DFT results

transition-state theory on RPBE//r²SCAN+rVV10 gives the etch step (*O)2SiF2 + CF3(g) → (*O)SiF2• + *OCF3 (CF3• breaking the Si-O back bond, from the O side; once the site has reacted with 1 HF) on amorphous-phase SiO<sub>2</sub>, θ(F) = 4.1 nm⁻² (initial first coordination shell of one Si: F at 1.56, 1.57 Å and O at 1.60, 1.60 Å, in-plane cell area 1.45 nm²) (remark: r2SCAN+rVV10 missed its lab check on barriers; a structure isn't fully relaxed; one patch of a glass that a learned potential made; one site of one small amorphous model; semilocal DFT tends to lower or remove radicals' barriers; the surface is metastable, as it has a lower form) a log10 r (r in s⁻¹ per free site) from the gas phase at 1 Torr, 25 °C of -65.4, a log10 r (r in s⁻¹ per free site) from the gas phase at 1 Torr, 250 °C of -36.6 and a log10 r (r in s⁻¹ per free site) from the gas phase at 1 Torr, 600 °C of -21.1.